With rev-vdW-DF2, we obtain for CH3C(O)CHC(CH2)O* + H* formation from acetylacetonate (acac*) on Al/Sc-terminated Al3Sc(111) (acac: acetylacetonate) (remark: not checked against measurements) a ΔE_rxn (species adsorbed separately) of -0.06 eV.
Calculations on anatase TiO2 with 1 Lu for Ti and 1 interstitial H in 8 formula units (lowest arrangement found, stress-free, space group Cm, the ideal anatase cell's axes a ≤ b) with DFT (LDA) (remark: not checked against measurements) yield a unit cell parameter a of 3.750 Å, a cell parameter along the b axis of 3.772 Å, a c-axis length of 9.811 Å, a volume per formula unit of 34.69 Å³ and a maximum deviation of the cell angles from 90° of 0.3 degrees.
With DFT-r2SCAN, we obtain for a Zn atom (bonded to 4 O; 3.92 Å from the defect) at an O vacancy holding one H (charge -1; as H on metal; the missing O was bonded to 1 Ga and 3 Zn; nearest metals Zn at 1.4 Å, Zn at 1.4 Å, Zn at 1.6 Å, Zn at 3.4 Å and Zn at 3.4 Å) in amorphous oxide with a metal composition of In:Ga:Zn = 1:3:6 (remark: such values missed their lab check; a learned potential made the glass; metals trap two of the electrons, and in HSE06 such forms are almost never as stable as charge +1) a ⁶⁷Zn quadrupolar coupling constant C_Q of -18.9 MHz and a η (EFG) of 0.54.
Calculations on the reaction Ru(chd)(CO)3* → Ru(CO)3* + chd* on Ru(10-11) (chd: 1,3-cyclohexadiene) with harmonic transition-state theory on optB88-vdW//rev-vdW-DF2 (remark: the same calculation in rev-vdW-DF2 missed its lab check on barriers; the saddle has no imaginary mode on a rigid slab; the barrier may be too low, as DFT didn't follow the whole path; an earlier saddle may be higher) yield a log10(k_f/s⁻¹) at 200 °C of 10.5, a log10(k_f/s⁻¹) at 300 °C of 10.9, a log10(k_f/s⁻¹) at 400 °C of 11.1 and a log10 of the probability of reaction per surface impingement from the gas at 300 °C of 0.0.
With HSE06 on r2SCAN geometries, we obtain for an O atom (bonded to 2 In and 1 Zn; 2.69 Å from the defect) at interstitial H (charge -1; as a hydroxyl; nearest metals Zn at 2.4 Å, In at 2.7 Å, Zn at 2.8 Å, In at 2.9 Å and In at 2.9 Å) in reduced-density amorphous InGaZnO4 (ρ = 5.24 g cm⁻³) (remark: such values missed their lab check; a learned potential made the glass; it may ionize in a larger cell; metals trap two of the electrons, and in HSE06 such forms are almost never as stable as charge +1) a ¹⁷O quadrupolar coupling constant C_Q of 3.85 MHz.
Calculations on the Σ41 (910)[001] symmetric tilt grain boundary in fcc Al with DFT-r2SCAN (remark: not checked against measurements; the work of separation may be too high; may not be converged; may depend on the cell's size) yield a work of separation of 1.68 J m-2.
With r2SCAN+rVV10, we obtain for the reaction MoCl4* + H2 → MoHCl3* + HCl on a-HfO2 (6.7 OH/nm²) after dissociative adsorption of MoCl5 into MoCl4* and Cl* (1.19 nm² surface unit cell) (remark: one patch of a glass that a learned potential made) a newly formed Mo-H bond length in the product of 1.69 Å.
Calculations on an unsupported 6-cation-layer (001) slab cleaved from ferroelectric o-Hf0.5Zr0.5O2 (Pca21) (1 F⁻ added at the positive polar surface and 1 F replacing O at the negative one per 53 Å², 1×2 in-plane supercell, polar c axis, Hf planes alternating with Zr planes) with HSE06 on r2SCAN+rVV10 geometries (remark: this method missed its lab check; the k-mesh can miss a band edge) yield a depth of the bulk valence band maximum below the vacuum level of the positive polar face of 8.87 eV and an IP (bulk VBM, P⁻ surface) of 8.94 eV.
Calculations on vacancy-compensated Ga-doped Hf0.5Zr0.5O2 in the antipolar Pbca structure, 6.25% Ga on cation sites, 1.56% V_O on O sites (epitaxially strained to the (111) plane of the polar phase at +3% biaxial strain, in its own lowest-energy orientation, single Hf15Zr15Ga2O63 SQS) with r2SCAN+rVV10 (remark: not checked against measurements) yield an E_rel (reference: monoclinic film) of 40.3 meV per formula unit.
Calculations on the reaction CoCp2* → Co(cyclo[CCHCHCHCH])(Cp)* + H* on Co(0001) with rev-vdW-DF2 (remark: it probably has a faster way to split) yield a C-H bond length in the transition state (breaking bond) of 1.52 Å, a magnitude of the imaginary vibrational wavenumber at the saddle point, slab kept rigid of 809 cm^-1, a net Bader charge of the adsorbate at the transition state of -0.01 e and a zero-point energy correction to the forward activation energy of -0.18 eV.
Calculations on an O atom (bonded to 2 Si at 1.58 to 1.81 Å with an angle of 139°; 0.0 Å from the defect's centre; 4.0 Å into the amorphous SiO2 from the interface) at an O dangling bond (backed by one Si) (charge -1; 4.0 Å into the amorphous SiO2 from the interface) in a stack of SiO2/Si(001) stack with DFT-HSE06 (remark: one small model of the interface) yield an O IAO charge (ground state) of -0.94 e.
With DFT-r2SCAN, we obtain for an O atom (bonded to 1 In, 1 Ga and 2 Zn; 3.65 Å from the defect) at interstitial H (charge -1; as a hydroxyl; nearest metals Zn at 2.5 Å, Zn at 2.6 Å, Zn at 2.6 Å, In at 2.9 Å and In at 2.9 Å) in amorphous oxide with a metal composition of In:Ga:Zn = 5:1:3 (remark: such values missed their lab check; a learned potential made the glass; metals trap two of the electrons, and in HSE06 such forms are almost never as stable as charge +1; includes a lasting rearrangement of the glass) a ¹⁷O quadrupolar coupling constant C_Q of 3.67 MHz and a η (EFG) of 0.34.
With HSE06 + one-dimensional multiphonon theory, we obtain for the (Pt_Si–H_i) defect complex in diamond cubic Si (spin magnetic moments of 1 and 0 μB in charge states 0 and -1, respectively) (remark: the spin is unsure; the carrier changes its orbital on the way; from an extrapolated curve; other routes probably dominate; such values missed their lab check badly, and real capture can be far faster) a direct non-radiative multiphonon capture cross-section for holes at 300 K, defect initially in charge state -1 of 4.5e-23 cm², a direct non-radiative multiphonon capture cross-section for holes at 450 K, defect initially in charge state -1 of 7e-21 cm², a hole trapping coefficient at 300 K via direct multiphonon emission, trap charge state -1 prior to capture of 7e-16 cm³/s and an E_a of the hole-capture cross-section σ_p(T) around 300 K (initial charge state q = -1) of 0.33 eV.
Calculations on the gas-phase reaction CdEt2 → CdEt + Et with CCSD(T)//PBE0-D3(BJ) (remark: the same calculation in ωB97M-V missed its lab check) yield a BDE at 298 K of 231.8 kJ/mol.
Calculations on the (B_Si–S_O) defect complex in quartz (SiO2) (space group #154) (charge 0, C1 symmetry, local vibrational mode: the 4th highest of 4, in a phonon gap) with DFT-r2SCAN (remark: its lab check passed, but had no case like this; may lie within the host's longitudinal optical band) yield a harmonic vibrational frequency of 908 cm^-1 and an ω_harm (defect B: ¹¹B → ¹⁰B) of 917 cm^-1.
With r2SCAN-D4//ωB97X-D3(BJ), we obtain for the gas-phase dissociative electron attachment e⁻ + InMe2(SH) → InMe(SH)⁻ + CH3 (remark: not checked against measurements) a 0 K thermochemical limit for the reaction of 0.58 eV.
Calculations on the ligand transfer O* + CCl4 → O-CCl3* + Cl*, which hands Cl to a top In atom (originally bonded to 5 O) on clean bixbyite In2O3(111) (surface unit cell of 1.78 nm²) with r2SCAN+rVV10 (remark: not checked against measurements) yield an adsorption energy before reaction (negative if bound) of -0.89 eV.
Calculations on the Si_i defect in ZrSi (space group #63) with DFT-r2SCAN (remark: this method missed its lab check on diffusion in compounds) yield an activation energy for migration along [100] of 1.54 eV, a diffusion activation energy Q along the a axis, defect formation plus migration, stoichiometric composition at 300 °C of 6.21 eV, a migration barrier along c of 1.91 eV and a defect formation energy plus migration barrier along the c axis, stoichiometric crystal at 300 °C of 6.58 eV.
With PBE0-D3(BJ)//ωB97X-D3(BJ), we obtain for the gas-phase dissociative electron attachment e⁻ + TaEtCl2 → TaEtCl⁻ + Cl (remark: not checked against measurements; a ground state's spin is unsure) a 0 K thermochemical limit for the reaction of 4.13 eV.
With harmonic transition-state theory on optB88-vdW//rev-vdW-DF2, we obtain for the dissociation of adsorbed Si2H6 into adsorbed SiH3SiH2 and adsorbed H on the Si-terminated (021) surface of C49-TiSi2 (indexed with a < c < b) (remark: the same calculation in rev-vdW-DF2 missed its lab check on barriers) a log10(k_f/s⁻¹) at 200 °C of 11.7, a log10(k_f/s⁻¹) at 300 °C of 11.9, a log10(k_f/s⁻¹) at 400 °C of 12.0, a log10 of the reverse reaction rate per site in s⁻¹ at unit coverages and 300 °C of 4.3 and a log10 of the probability of reaction per surface impingement from the gas at 300 °C of -1.0.
Calculations on dissociative electron attachment to gas-phase WBr3 yielding Br⁻ and WBr2 with CCSD(T)//ωB97X-D3(BJ) (remark: not checked against measurements) yield a 0 K thermochemical limit for the reaction of 0.47 eV.
With ωB97M-V//ωB97X-D3(BJ), we obtain for gaseous Zr(OH) (name: hydroxozirconium) (remark: not checked against measurements) a vertical IP of 6.22 eV, an adiabatic ionisation potential (AIP) of 6.21 eV, a vertical first electron affinity of 0.28 eV, an adiabatic electron affinity EA_ad of 0.44 eV and an anion VDE of 0.59 eV.
With rev-vdW-DF2, we obtain for an adsorbed Ir monomer on clean W2N(001) in the tetragonal β-Mo2N-type phase (remark: the same calculation in r2SCAN+rVV10 missed its lab check on metal adatoms; the adatom is metastable, as it's lower once it enters or rearranges the surface; the surface is metastable, as it has a lower form) an E_b of the adatom relative to the free atom (negative = bound) of -7.263 eV.
With scalar-relativistic r2SCAN, we obtain for an isolated neutral Cr–Pt atom pair (lowest-energy electronic solution found, interaction potential in units of the bare nucleus–nucleus Coulomb energy) (remark: not checked against measurements) an interatomic screening function at 0.7 Å separation of 0.0186, an interatomic screening function at 0.8 Å separation of 0.0121 and an interatomic screening function at 0.9 Å separation of 0.00802.